{"formula": "Ga2NP", "sg": "P3m1", "case": "S substituting for P, under -4.5% of biaxial strain in the (0001) plane, 11.1% S", "xc": "DFT (PBE)", "unit-cell edge length a [Å]": 3.392, "lattice constant c [Å]": 6.034, "average nearest-neighbor distance at the 4-coordinate dopant site [Å]": 2.339, "lattice volume change on a per-atom basis [%]": 0.036}
{"formula": "rock-salt InN", "sg": "Fm-3m", "case": "Sb substituting for In, 1 in 16", "xc": "DFT (PBEsol)", "unit-cell edge length a [Å]": 4.665, "average nearest-neighbor distance at the 6-coordinate dopant site [Å]": 2.337, "lattice volume change on a per-atom basis [%]": 1.616}
{"formula": "hexagonal CdTe(10-10) surface", "case": "thickness t = 16.2 Å", "xc": "PBEsol+D3(BJ)", "electron affinity (EA) [eV]": 4.34, "experimental value": "CdTe (cubic, F-43m): electron affinity = 4.28 eV"}
{"formula": "ZnSiN2(11-20) surface", "sg": "#160", "case": "thickness t = 7.6 Å", "xc": "DFT (PBE)", "electron affinity (EA) [eV]": 4.32}
{"formula": "LaY", "sg": "#160", "case": "neutral Va_La (site 1 of 3), 24-atom host supercell", "xc": "DFT (PBE)", "average DOS within approximately ±0.4 eV of the Fermi level [states/eV per atom]": 1.639}
{"formula": "RbAuI3(100) surface", "sg": "#12", "case": "thickness t = 11.7 Å", "xc": "HSE06@PBE", "E_vac − E_VBM [eV]": 5.59}
{"formula": "In2AlAs3", "sg": "P3m1", "case": "Si substituting for As (site 5 of 6), 1 in 24", "xc": "DFT (PBE)", "remark": "doubtful: the moment doesn't fit the electron count, so bands are partly filled on this k-mesh", "calculated HOMO-LUMO gap [eV]": 0.000}
{"formula": "MgSnN2(11-20) surface", "sg": "#156", "case": "thickness t = 8.6 Å", "xc": "HSE03", "electron affinity (EA) [eV]": 4.75}
{"formula": "Zn4CdS3Se2", "sg": "#8", "xc": "revPBE+D3(BJ)", "remark": "doubtful: it includes the strain energy of another functional's geometry", "formation energy [eV atom⁻¹]": -0.76}
{"formula": "TaNb2N3(10-10) surface", "sg": "#155", "case": "thickness t = 5.9 Å", "xc": "DFT (PBE)", "γ_surf [J/m2]": 2.88}
{"formula": "Co3NiSi8", "sg": "#221", "case": "Cu_Ni, on 1 of 4 sublattice sites", "xc": "PW91", "remark": "doubtful", "average DOS within approximately ±0.4 eV of the Fermi level [states/eV per atom]": 0.266}
{"formula": "Sr2ZrTiO6", "sg": "I4/m", "xc": "DFT (r2SCAN)", "mass density [g/cm³]": 5.281, "average nearest-neighbor distance ⟨d_NN⟩ [Å]": 2.107, "unit-cell edge length a [Å]": 5.643, "lattice constant c [Å]": 8.104, "avg. distance from Ti to its 6 NNs [Å]": 1.965, "avg. distance from Zr to its 6 NNs [Å]": 2.084}
{"formula": "InGa2Al2As5", "sg": "#160", "xc": "PET-OMat-S+D3(BJ) (machine-learned potential)", "B_0 [GPa]": 65}
{"formula": "orthorhombic PbCl2(010) surface", "case": "thickness t = 9.0 Å", "xc": "DFT (PBEsol)", "E_vac − E_VBM [eV]": 7.02}
{"formula": "InAlPSb(11-20) surface", "sg": "#160", "case": "thickness t = 10.8 Å", "xc": "PW91", "E_vac − E_VBM [eV]": 4.92}
{"formula": "LuAl3", "sg": "#194", "xc": "DFT (PBEsol)", "formation energy [eV atom⁻¹]": -0.40}
{"formula": "MnP-type PdSi", "sg": "Pnma", "case": "(010) surface, 3.4 Å film", "xc": "DFT (PBEsol)", "workfunction [eV]": 4.68}
{"formula": "Si3C2Ge(110) surface", "sg": "#20", "case": "thickness t = 9.1 Å", "xc": "HSE03", "calculated bandgap [eV]": 0.78}
{"formula": "ilmenite CdSnO3(11-20) surface", "sg": "#148", "case": "thickness t = 11.0 Å", "xc": "DFT (r2SCAN)", "remark": "doubtful: it includes the strain energy of another functional's geometry", "γ_surf [J/m2]": 1.36}
{"formula": "B2 RuAl", "sg": "#221", "case": "neutral Va_Ru, 32-atom host supercell", "xc": "DFT (LDA)", "average DOS within approximately ±0.4 eV of the Fermi level [states/eV per atom]": 0.718}
{"formula": "MgCdTe2", "sg": "R3m", "case": "(11-20) surface, 9.3 Å film", "xc": "DFT (PBE)", "E_vac − E_VBM [eV]": 5.58}
{"formula": "Hf2TiN3", "sg": "#139", "xc": "DFT (PBE)", "unit-cell edge length a [Å]": 3.153, "lattice constant c [Å]": 13.42}
{"formula": "Cs6ZnSnS6", "sg": "#8", "case": "P_S (site 2 of 4), on 1 of 12 sublattice sites", "xc": "DFT (PBEsol)", "net spin magnetisation per cell [Bohr magnetons]": 0.999, "maximum spin magnetic moment on a single atom [Bohr magnetons]": 0.288}
{"formula": "Ge2SSe3", "sg": "#5", "case": "neutral S_Se (site 2 of 2), 48-atom host supercell", "xc": "hybrid DFT (HSE06)", "calculated largest E_g near the Fermi energy [eV]": 2.767, "calculated HOMO-LUMO gap [eV]": 2.767}